Computed values

Calculations on Na4SeS (P4/mmm) with HSE06+D3 yield a volume of 22.8 Å³/atom.

Calculations on HfTiAl (P63/mmc, No. 194) with r²SCAN yield a volume of 18.3 Å³/atom.

Calculations on Cs3YTe3 (C2/m, No. 12) with r²SCAN yield a volume of 54.2 Å³/atom.

With r2SCAN+rVV10, we obtain for LaCu2Sb2 (Cmcm) a volume of 22.1 Å³/atom.

Calculations on NiHfBr6 (P-31c, No. 163) with r2SCAN+rVV10 yield a volume of 28.2 Å³/atom.

With r²SCAN, we obtain for Sc2TaC3 (Immm, No. 71) a volume of 11.9 Å³/atom.

With r2SCAN+U, we obtain for Na8Li9Fe4O16 (P1, No. 1) a volume of 11.3 Å³/atom.

Calculations on Gd2NiP2 (P63/mmc) with r²SCAN yield a volume of 19.6 Å³/atom.

Calculations on AlRu2O6 (P42/mnm, No. 136) with r²SCAN yield a volume of 10.0 Å³/atom.

With r²SCAN, we obtain for Co6AlSi (P4/mmm, No. 123) a volume of 11.0 Å³/atom.

Calculations on ZrZn8Si7Sb4As12 (P1) with r2SCANh yield a volume of 23.1 Å³/atom.

With r²SCAN, we obtain for PaRu2Al (Fm-3m, No. 225) a volume of 17.2 Å³/atom.

With r²SCAN, we obtain for Sr2V5O9 (P4/mmm, No. 123) a volume of 10.8 Å³/atom.

Calculations on Pd13B2 (P-1, No. 2) with r²SCAN yield a volume of 14.1 Å³/atom.

Calculations on Mg2HgS3 (Cc, No. 9) with r2SCAN+rVV10 yield a volume of 23.4 Å³/atom.

Calculations on RuIn3 (P42/mnm) with HSE06+D3 yield a volume of 21.4 Å³/atom.